First-principles data

SrPb2SnO (space group P4/mmm); DFT-HSE06; density of electronic states g(E) within roughly 0.4 eV on either side of the Fermi level: 0.212 states/eV per atom; G_Hill: 30.37 GPa; E_VRH: 76.90 GPa; highest phonon frequency at q = 0 for the cell used in the calculation: 328.6 cm-1; VRH Poisson's ratio: 0.266; polycrystalline longitudinal sound velocity: 3.397 km s⁻¹
WVN2 (space group P-6); DFT-PBEsol; density of electronic states g(E) within roughly 0.4 eV on either side of the Fermi level: 0.472 states/eV per atom; G_Hill: 251.7 GPa; E_VRH: 618.8 GPa; C11: 711.6 GPa; C12: 187.7 GPa; C13: 187.9 GPa
Al3FeMn (space group Cmcm); DFT-r2SCAN; density of electronic states g(E) within roughly 0.4 eV on either side of the Fermi level: 0.495 states/eV per atom; degree of spin polarisation around E_F: -44.93 %; maximum site-projected spin moment: 3.275 μ_B
aluminum monotelluride (space group Fm-3m); OFR2; density of electronic states g(E) within roughly 0.4 eV on either side of the Fermi level: 0.380 states/eV per atom
MnNb2 (space group I4/mcm); DFT-HSE06; density of electronic states g(E) within roughly 0.4 eV on either side of the Fermi level: 0.782 states/eV per atom; degree of spin polarisation around E_F: -4.44 %; maximum site-projected spin moment: 3.356 μ_B
InAl2Y6Mg3 (space group Immm), +3% [010]/[001] shear strain; DFT-HSE06; density of electronic states g(E) within roughly 0.4 eV on either side of the Fermi level: 0.469 states/eV per atom; strain energy: 4.588 meV atom⁻¹; τ: 1.926 GPa
PdNiLaAs2 (space group F222); r²SCAN+rVV10; density of electronic states g(E) within roughly 0.4 eV on either side of the Fermi level: 0.417 states/eV per atom; enthalpy of mixing ΔH_mix from the I4/mmm end members LaNi2As2 and LaPd2As2: 47.12 meV atom⁻¹
In2AgCa3 (space group P4/mmm); r²SCAN+D3(BJ)-ATM; density of electronic states g(E) within roughly 0.4 eV on either side of the Fermi level: 0.497 states/eV per atom
Au4LaSr (space group Cmmm); r²SCAN+D3(BJ)-ATM (remark: doubtful: this method may have relaxed the cell to another structure than the given one); density of electronic states g(E) within roughly 0.4 eV on either side of the Fermi level: 0.546 states/eV per atom
Sn8AuAgIr2 (space group I4/mmm); DFT-r2SCAN; density of electronic states g(E) within roughly 0.4 eV on either side of the Fermi level: 0.396 states/eV per atom
Zn2AgAu3 (space group P4/mmm); AM05; density of electronic states g(E) within roughly 0.4 eV on either side of the Fermi level: 0.259 states/eV per atom
AuCuRh8 (space group P4/m); DFT-HSE06; density of electronic states g(E) within roughly 0.4 eV on either side of the Fermi level: 0.859 states/eV per atom; highest phonon frequency at q = 0 for the cell used in the calculation: 238.0 cm-1; enthalpy of mixing ΔH_mix from the I4/m end members Rh4Cu and Rh4Au: -3.190 meV atom⁻¹
ZrZn5 (space group P2/m); rVV10; density of electronic states g(E) within roughly 0.4 eV on either side of the Fermi level: 0.393 states/eV per atom
ordered Nb2Te0.5Se0.5 (space group Imma); r²SCAN+D3(BJ)-ATM; density of electronic states g(E) within roughly 0.4 eV on either side of the Fermi level: 0.562 states/eV per atom; enthalpy of mixing ΔH_mix from the P4/nmm end members Nb2Se and Nb2Te: -1.266 meV atom⁻¹
Ga4InAsN3Sb (space group Cm); DFT-HSE06; density of electronic states g(E) within roughly 0.4 eV on either side of the Fermi level: 0.095 states/eV per atom
Ca4TaNbAs6 (space group C2); optB88-vdW; density of electronic states g(E) within roughly 0.4 eV on either side of the Fermi level: 0.204 states/eV per atom
InPt5 (space group C2/m); DFT-HSE06; density of electronic states g(E) within roughly 0.4 eV on either side of the Fermi level: 0.667 states/eV per atom
ZrHf3Se5Te3 (space group P3m1), fixed Hf3TiSe5Te3 cell; HISS+SOC; density of electronic states g(E) within roughly 0.4 eV on either side of the Fermi level: 0.149 states/eV per atom
LaSn3P4 (space group Pm-3m); DFT-r2SCAN (remark: doubtful); density of electronic states g(E) within roughly 0.4 eV on either side of the Fermi level: 0.323 states/eV per atom
CoFe2Si (space group I-4m2); SOGGA11; density of electronic states g(E) within roughly 0.4 eV on either side of the Fermi level: 0.709 states/eV per atom; degree of spin polarisation around E_F: 0.96 %; maximum site-projected spin moment: 2.627 μ_B
BiSc4Sb3Te4 (space group I4mm), fixed Sc4BiSb3Se4 cell; DFT-PBEsol; density of electronic states g(E) within roughly 0.4 eV on either side of the Fermi level: 0.395 states/eV per atom
SnAu (space group P2/m); DFT-r2SCAN; density of electronic states g(E) within roughly 0.4 eV on either side of the Fermi level: 0.391 states/eV per atom
Zn2Zr7HfMg2 (space group I4mm), +3% [001] uniaxial strain; r²SCAN+SOC; density of electronic states g(E) within roughly 0.4 eV on either side of the Fermi level: 0.826 states/eV per atom; strain energy: 2.097 meV atom⁻¹; applied uniaxial stress (σ > 0 for tension): 0.939 GPa
Ta3Nb3S4 (space group Amm2); r²SCAN+rVV10+SOC (remark: doubtful); density of electronic states g(E) within roughly 0.4 eV on either side of the Fermi level: 0.465 states/eV per atom